crystal optics for second-harmonic generation (r2SCAN's bands, shifted to HSE06's gap) run on MgZnTi2O6 (R3), wavelength: 1550 finished: Poynting-vector walk-off ρ (optimal PM direction, λ = 1550 nm) = 2.9 deg, birefringence (λ = 1550 nm) = 0.107, shortest phase-matching SHG output wavelength = 395 nm
crystal optics for second-harmonic generation (r2SCAN+rVV10's bands, shifted to HSE06's gap) run on Li2ZnBr4 (Pmn2_1), wavelength: 1550 finished: Poynting-vector walk-off ρ (optimal PM direction, λ = 1550 nm) = 0.2 deg, birefringence (λ = 1550 nm) = 0.014, shortest phase-matching SHG output wavelength = 732 nm
crystal optics for second-harmonic generation (r2SCAN+rVV10's bands, shifted to HSE06's gap) run on SrPb2Cl6 (P31m), wavelength: 1550 finished: Poynting-vector walk-off ρ (optimal PM direction, λ = 1550 nm) = 2.6 deg, birefringence (λ = 1550 nm) = 0.098, shortest phase-matching SHG output wavelength = 422 nm
crystal optics for second-harmonic generation (r2SCAN's bands, shifted to HSE06's gap) run on Na2As2SeS3 (P1), wavelength: 1550 finished: Poynting-vector walk-off ρ (optimal PM direction, λ = 1550 nm) = 8.5 deg, birefringence (λ = 1550 nm) = 0.409, shortest phase-matching SHG output wavelength = 600 nm
crystal optics for second-harmonic generation (r2SCAN's bands, shifted to HSE06's gap) run on BaPbTi2O6 (I4mm), wavelength: 1550 finished: Poynting-vector walk-off ρ (optimal PM direction, λ = 1550 nm) = 2.6 deg, birefringence (λ = 1550 nm) = 0.097, shortest phase-matching SHG output wavelength = 434 nm